Computed values

Cu2HgSiSe2Te2 [C2] was studied in PET-MAD-S 1.6 (machine-learned potential), where its energy relative to the Fmm2 order equals 21.84 meV/atom.